{"formula": "Tl5AmS4", "sg": "C2/m, monoclinic", "xc": "r2SCAN+rVV10", "Tl 6s partial density of states at the Fermi level per eV per Tl atom": 0.005, "Tl 6p partial density of states at the Fermi level per eV per Tl atom": 0.016, "Am 6d partial density of states at the Fermi level per eV per Am atom": 0.016, "Am 5f partial density of states at the Fermi level per eV per Am atom": 1.37, "S 3p partial density of states at the Fermi level per eV per S atom": 0.11}